We ran r2SCAN on CuAu8In2 (C2/m) and found that its heat of formation is -0.1 eV per atom.
We ran r2SCAN on AgZr2F11 (Ibam) and found that its heat of formation is -3.1 eV per atom.
We ran r2SCAN on Ti3Ru4In (R-3m, no. 166) and found that its heat of formation is -0.7 eV per atom.
When Gd5Sn4 (Pnma, no. 62) is calculated with r2SCAN, the heat of formation is -0.9 eV per atom.
We ran r2SCAN+rVV10 on PbSe3 (P21/m) and found that its heat of formation is -0.2 eV per atom.
When Zr5Co4 (C2/m) is calculated with r2SCAN, the heat of formation is -0.1 eV per atom.
We ran r2SCAN on Na2RuO3 (C2/c) and found that its heat of formation is -1.5 eV per atom.
We ran r2SCAN on SrHoIO6 (P-31c, no. 163) and found that its heat of formation is -2.1 eV per atom.